First-principles data

Q: What does DFT-r2SCAN give for Pd12In3Ge in P4/mmm?
A: The ρλ product along the least favorable axis is 16.1 ×10⁻¹⁶ Ω m².

Task: estimate the r²SCAN+U result for Nd$_{2}$CuGe$_{2}$O$_{8}$ in Cm, #8 (remark: 4f levels left out).
Answer: E above hull 0.0 meV atom⁻¹, density 6.21 g/cm3 and total magnetic moment without the 4f contribution 0.00 μB per formula unit

Task: estimate the DFT-r2SCAN result for Ir$_{2}$B in Fdd2, #43.
Answer: Ir 5d partial density of states at the Fermi level per eV per Ir atom 1.13 and B 2p partial density of states at the Fermi level per eV per B atom 0.12

Task: estimate the DFT-r2SCAN result for SrRh6B4 in P6/mmm.
Answer: real part of the dielectric constant at a wavelength of 633 nm -2.5 and ε$_{2}$ at 633 nm 15

Task: estimate the DFT-r2SCAN result for Cs4KMg3F12 in Im-3m.
Answer: magnetization 0.035 T and spin polarization P at the Fermi energy -99 %

Task: estimate the DFT-r2SCAN result for Sr$_{2}$In$_{2}$Ge$_{3}$ in C2/m, #12.
Answer: cell volume per atom 28 A^3/atom

Task: estimate the r²SCAN + spin-orbit coupling result for Cs$_{2}$SrCdSb$_{2}$ in Pmc2$_{1}$, #26.
Answer: VB spin splitting 12 meV, spin-splitting parameter α of the valence band 0.46 eV Å, magnitude of the conduction-band spin splitting 5 meV and CB spin-splitting coefficient α 0.41 eV Å

Task: estimate the DFT-r2SCAN result for V$_{2}$CrPd in P4/mmm, #123.
Answer: ρλ product along the least favorable axis 15.8 ×10⁻¹⁶ Ω m² and transport spin polarization P$_{t}$ -8 %

Q: What does DFT-HSE06 give for KF$_{4}$ in P4/mbm, #127?
A: The theoretical min. direct gap is 4.03 eV and the theoretical E$_{gap}$ with SO coupling is 4.03 eV.

Task: estimate the r²SCAN+rVV10 shifted to the HSE06 gap result for Cs$_{2}$CdSnSe$_{4}$ in I$\bar{4}$2m, #121.
Answer: refractive index for 589 nm light polarised normal to the c axis 2.36 and refractive index n$_{c}$ at 589 nm 2.59

Task: estimate the DFT-r2SCAN result for RaFe2OS2 in Pmmn.
Answer: E above hull 41 meV atom⁻¹, cohesive energy of the solid 4.70 eV atom⁻¹, density 5.38 g/cm3 and formation energy per atom including spin-orbit coupling -1.440 eV atom⁻¹

Task: estimate the r²SCAN+U result for K$_{3}$Ti$_{8}$O$_{17}$ in Cm, #8.
Answer: m$_{h}$* (∥ a) 7.4 m0 and effective mass of holes in the b direction 37 m0